Within binary-encounter-Bethe (BEB) theory on G0W0 levels//ωB97X-D3(BJ), gaseous GeF4(NMe3) (name: tetrafluoro(trimethylamine)germanium) (remark: not checked against measurements) is found to have an electron-impact total ionization cross section (TICS) at 100 eV of 17.5 Å², an electron-impact total ionization cross section (TICS) at 200 eV of 15.1 Å², an electron-impact total ionization cross section (TICS) at 500 eV of 9.45 Å² and an electron-impact total ionization cross section (TICS) at 1000 eV of 5.89 Å². gaseous GaH3(AsH3) (name: (arsine)trihydridogallium) was studied in binary-encounter-Bethe (BEB) theory on G0W0 levels//ωB97X-D3(BJ) (remark: not checked against measurements), where its electron-impact total ionization cross section (TICS) at 100 eV equals 9.26 Å², its electron-impact total ionization cross section (TICS) at 200 eV equals 7.17 Å², its electron-impact total ionization cross section (TICS) at 500 eV equals 4.28 Å² and its electron-impact total ionization cross section (TICS) at 1000 eV equals 2.66 Å². gaseous SeCl4 (name: selenium tetrachloride) was studied in binary-encounter-Bethe (BEB) theory on G0W0 levels//ωB97X-D3(BJ) (remark: not checked against measurements), where its electron-impact total ionization cross section (TICS) at 100 eV equals 16.9 Å², its electron-impact total ionization cross section (TICS) at 200 eV equals 12.9 Å², its electron-impact total ionization cross section (TICS) at 500 eV equals 7.30 Å² and its electron-impact total ionization cross section (TICS) at 1000 eV equals 4.35 Å². gaseous ZrCl3(dmae) (name: trichloro(2-dimethylaminoethoxo)zirconium) was studied in binary-encounter-Bethe (BEB) theory on Hartree-Fock orbitals with an ωB97M-V threshold (remark: not checked against measurements), where its electron-impact total ionization cross section (TICS) at 100 eV equals 25.0 Å², its electron-impact total ionization cross section (TICS) at 200 eV equals 20.1 Å², its electron-impact total ionization cross section (TICS) at 500 eV equals 11.9 Å² and its electron-impact total ionization cross section (TICS) at 1000 eV equals 7.20 Å².